Computed values

RbPb2VCl8 (P2/m, monoclinic) was studied in r2SCAN+U+rVV10, where its energy offset ΔE to the next same-spin valence band equals 0.01 eV.